DFT results

r2SCAN+D3(BJ)-ATM run on GaNbO4 (gallium niobate) (C2/m), -0.75% (001) biaxial strain finished: ΔE vs. the undeformed cell = 1.612 meV per atom, average in-plane normal stress (+ tensile, − compressive) = -2.798 GPa
TM run on AlBAs2 (P-4m2), +0.5% (001) biaxial strain finished: ΔE vs. the undeformed cell = 0.472 meV per atom, average in-plane normal stress (+ tensile, − compressive) = 0.857 GPa
DFT (r2SCAN) run on GaAl2P3 (Imm2), -1% uniaxial strain parallel to [100] finished: ΔE vs. the undeformed cell = 0.942 meV per atom, applied uniaxial stress (σ > 0 for tension) = -1.454 GPa
PET-MAD-S 1.6+D3(BJ) (machine-learned potential) run on Rb2GeF4Br2 (I4/mmm), +2.25% (100) biaxial strain finished: ΔE vs. the undeformed cell = 2.840 meV per atom, average in-plane normal stress (+ tensile, − compressive) = 0.797 GPa
DFT (LDA) run on Al5C3N (P6_3mc), -2% (0001) biaxial strain finished: ΔE vs. the undeformed cell = 13.71 meV per atom, average in-plane normal stress (+ tensile, − compressive) = -9.995 GPa
DFT (r2SCAN) run on hexagonal-diamond Ge (P63/mmc), +1.5% shear strain between [0001] and [11-20] finished: ΔE vs. the undeformed cell = 0.716 meV per atom, stress in shear = 0.670 GPa
SCAN run on AlBNP (P3m1), -3% uniaxial strain along [1-100] finished: ΔE vs. the undeformed cell = 12.45 meV per atom, applied uniaxial stress (σ > 0 for tension) = -11.58 GPa
SCAN run on zinc-blende beryllium telluride, -1% uniaxial strain parallel to [001] finished: ΔE vs. the undeformed cell = 0.609 meV per atom, applied uniaxial stress (σ > 0 for tension) = -0.805 GPa
GFN1-xTB (tight binding) run on Al3PAs2 (P3m1), +1.6% (0001) biaxial strain finished: ΔE vs. the undeformed cell = 4.637 meV per atom, average in-plane normal stress (+ tensile, − compressive) = 2.105 GPa
CHGNet 0.3.0 (machine-learned potential) run on GeCu2O4 (Fddd), +2% (110) biaxial strain finished: ΔE vs. the undeformed cell = 1.680 meV per atom, average in-plane normal stress (+ tensile, − compressive) = 1.179 GPa
MACE-MPA-0 (machine-learned potential) run on LuWO4 (P2/c), +2.4% biaxial strain in the (010) plane finished: ΔE vs. the undeformed cell = 11.08 meV per atom, average in-plane normal stress (+ tensile, − compressive) = 6.050 GPa
DFT (r2SCAN) run on K2CaCl4 (C2/m), biaxially strained by +2% in the (010) plane, cell otherwise fixed finished: ΔE vs. the undeformed cell = 3.136 meV per atom, average in-plane normal stress (+ tensile, − compressive) = 0.818 GPa
DFT (PBEsol) run on BeZnSe2 (R3m), +2% uniaxial strain parallel to [0001] finished: ΔE vs. the undeformed cell = 2.834 meV per atom, applied uniaxial stress (σ > 0 for tension) = 2.514 GPa
SevenNet-0+D3(BJ) (machine-learned potential) run on ordered GaSe0.75S0.25 (P6_3mc), -2.4% (0001) biaxial strain finished: ΔE vs. the undeformed cell = 8.974 meV per atom, average in-plane normal stress (+ tensile, − compressive) = -2.643 GPa
PET-OMat-S (machine-learned potential) run on ordered Sc0.5In0.25Ga0.25N (Amm2), -1.2% uniaxial strain parallel to [100] finished: ΔE vs. the undeformed cell = 1.034 meV per atom, applied uniaxial stress (σ > 0 for tension) = -1.984 GPa
DFT (r2SCAN) run on InAlN2 (P3m1), +0.5% biaxial strain in the (11-20) plane finished: ΔE vs. the undeformed cell = 0.653 meV per atom, average in-plane normal stress (+ tensile, − compressive) = 1.669 GPa
DFT (r2SCAN) run on Rb2Li2CaZnSe4 (C222), under +2.25% shear between [010] and [001] finished: ΔE vs. the undeformed cell = 0.261 meV per atom, stress in shear = 0.134 GPa
DFT (r2SCAN) run on Ga3AlP2As2 (Fmm2), +5.4% shear strain between [010] and [001] finished: ΔE vs. the undeformed cell = 12.69 meV per atom, stress in shear = 3.496 GPa
DFT (PBEsol) run on InGaPAs (P3m1), -1.6% biaxial strain in the (10-10) plane finished: ΔE vs. the undeformed cell = 5.204 meV per atom, average in-plane normal stress (+ tensile, − compressive) = -2.233 GPa
vdW-DF-cx run on rhombohedral lanthanum aluminate (R-3c), -3% (0001) biaxial strain finished: ΔE vs. the undeformed cell = 28.97 meV per atom, average in-plane normal stress (+ tensile, − compressive) = -14.54 GPa
MACE-MPA-0 (machine-learned potential) run on LiNbO3-type MgTiO3 (R3c), +1% biaxial strain in the (10-10) plane finished: ΔE vs. the undeformed cell = 1.788 meV per atom, average in-plane normal stress (+ tensile, − compressive) = 2.674 GPa
r2SCAN+D3(BJ) run on ordered Ta0.5Nb0.5OBr2I (Cm), +1.6% uniaxial strain parallel to [001] finished: ΔE vs. the undeformed cell = 0.359 meV per atom, applied uniaxial stress (σ > 0 for tension) = 0.245 GPa
DFT (LDA) run on ordered Sr0.25Ca0.75S (P4/mmm), +1.5% uniaxial strain parallel to [110] finished: ΔE vs. the undeformed cell = 1.958 meV per atom, applied uniaxial stress (σ > 0 for tension) = 1.974 GPa
DFT (PBEsol) run on ordered K0.25Rb0.75ClF (Amm2), under +1.8% shear between [001] and [100] finished: ΔE vs. the undeformed cell = 0.097 meV per atom, stress in shear = 0.073 GPa